DFT results

Si(100)-(2×1) with two H per dimer, one on each dimer atom, reaction Si2H6 → SiH2(SiH3)* + H* (opening one of the surface's Si-Si bonds), surface cell area 1.18 nm² / r2SCAN+rVV10 (remark: this method missed its lab check on barriers) / activation energy from the adsorbed state: 2.29 eV / E$_{TS}$ relative to the separated reactants: 1.95 eV
methylated amorphous SiO$_{2}$ as a model for SiOCH, with 2.8 Si–CH$_{3}$ nm⁻² and 1.4 OH nm⁻², reaction butanal → C4H8O(CH3)* (in which the surface's Si-C bond parts, with what it took from the surface in brackets), surface cell area 1.45 nm² / HSE06-D3(BJ)//r2SCAN+rVV10 (remark: r2SCAN+rVV10 missed its lab check on barriers; one patch of a glass that a learned potential made; the slab may have a lower form) / activation energy from the adsorbed state: 2.83 eV / E$_{TS}$ relative to the separated reactants: 1.93 eV
H-covered Si(001)-2×1, reaction Si2H6(g) + H* → Si2H5* + H2(g) (exchange with a surface group; the molecule's Si atom gives one of its own H atoms to the leaving group, and takes the surface's) at a surface Ge atom next to Ge, 2.36 nm² cell / RPBE//r2SCAN+rVV10 (remark: not checked against measurements) / activation barrier relative to the adsorbed state: 1.91 eV / E$_{TS}$ relative to separated reactants: 2.30 eV / E$_{a}$,rev (from adsorbed products): 2.19 eV / effective energy barrier including the desorption step (largest climb from any state to any later state): 2.30 eV
amorphous Si3N4 with 4.3 NH2 and 4.3 NH per nm², reaction N-H* + benzaldehyde → N-(benzaldehyde·H)*, 1.16 nm² cell / optB88-vdW//r2SCAN+rVV10 (remark: r2SCAN+rVV10 missed its lab check on barriers; its edge-sharing tetrahedra may be unusually reactive; one patch of a glass that a learned potential made; the slab has a lower form) / activation energy from the adsorbed state: 1.10 eV / E$_{TS}$ relative to the separated reactants: 0.21 eV
Ge(110) surface with its remaining dangling bonds terminated by H, reaction Br* + H* → HBr(g) (recombinative desorption) at two bonded surface atoms (Ge-Br and Ge-H), 1.36 nm² supercell / HSE06-D3(BJ)//r2SCAN+rVV10 with a ωB97M-V cluster correction (remark: r2SCAN+rVV10 missed its lab check on barriers) / energy barrier: 2.15 eV / E$_{a}$,rev (from adsorbed products): 0.15 eV / effective energy barrier including the desorption step (largest climb from any state to any later state): 2.38 eV
hydroxylated m-HfO$_{2}$(-111) with 2.3 terminal and 2.3 bridging OH groups per nm², reaction O-H* + HfCp(NMe2)3 → O-Hf(C5H5)(NMe2)2* + HNMe2 (first ligand exchange), 1.31 nm² supercell / rev-vdW-DF2//r2SCAN+rVV10 (remark: r2SCAN+rVV10 missed its lab check on barriers; a barrierless path may exist; a higher saddle may lie on the way; a lower path may exist) / activation barrier relative to the adsorbed state: 0.03 eV / E$_{TS}$ relative to separated reactants: -0.70 eV
hydroxylated wurtzite ZnO(0001), with 5.6 bridging OH per nm², reaction O-GaMe2* + H2O → O-GaMe(OH)* + CH4 (co-reactant's ligand exchange; following O-H* + GaMe3 → O-GaMe2* + CH4; the grafted Ga is bonded to one O and one OH of the surface), 1.08 nm² cell / HSE06-D3(BJ)//r2SCAN+rVV10 (remark: r2SCAN+rVV10 missed its lab check on barriers; the barrier may be largely the molecule's release from another site; the polar slab has an unscreened field) / activation barrier relative to the adsorbed state: 1.31 eV / E$_{TS}$ relative to separated reactants: 0.09 eV / E$_{a}$,rev (from adsorbed products): 1.56 eV / effective energy barrier including the desorption step (largest climb from any state to any later state): 1.31 eV
clean (110) facet of W, reaction MoOF4 → MoOF3* + F*, surface cell area 1.13 nm² / optB88-vdW//r2SCAN+rVV10 (remark: r2SCAN+rVV10 missed its lab check on barriers; a lower path may exist; other bonds change too; the adsorbed molecule has a nearly broken bond) / activation energy from the adsorbed state: 0.06 eV